{"compound": "CoYGeH2", "space_group": "P6_3/mmc, hexagonal", "method": "r2SCAN+rVV10", "average volume per atom [Å³/atom]": 11.5}